DFT results

compound; space group; case; method; remark; calculated band gap [eV]; observed
PtPd3P; C2/m; +2% biaxial strain in the (001) plane; SCAN; -; 0.0; -
Mo2IrAg2Pt3; Pmm2; -3% uniaxial strain along [001]; LDA; -; 0.0; -
Zn4HgS2Te3; Cm; -; SCAN0; -; 2.3; -
BiIn4S3; I4/mmm; at a pressure of 1.5 GPa; PBEsol; -; 0.0; -
CoMo4Nb5; P4/mmm; -; MS2; -; 0.0; -
GaAgS2; R-3m; -; HISS; -; 2.1; GaAgS2 (chalcopyrite, I-42d): band gap 2.7 eV (298 K)
AlPGeS; P3m1; on the lattice of AlPSiS; rev-vdW-DF2; -; 0.7; -
ZnCdSr2O2S2; P3m1; -; vdW-DF-cx; -; 2.0; -
SnSi4C5; P3m1; -; r2SCAN; -; 1.1; -
Pd5Fe2; Immm; lattice fixed to that of Fe2Co5; PBEsol+DMFT; -; 0.0; -
Ir2O2BrCl3; C2; -; HSE06; -; 0.0; -
LuCaNaF6; P3; -; r2SCAN+rVV10; -; 7.9; -
CdHf; P4/nmm; lattice fixed to that of HfAg; HSE06; -; 0.0; -
Pt2Pu2Ge; P4/mbm; -; HSE06; "not the ground state; doubtful: the cell isn't fully relaxed"; 0.0; -
AlAgPtCu; F-43m; -; HSE06; -; 0.0; -
BeO; Fm-3m; -; r2SCAN0; -; 11.9; BeO (P63mc): band gap 10.6 eV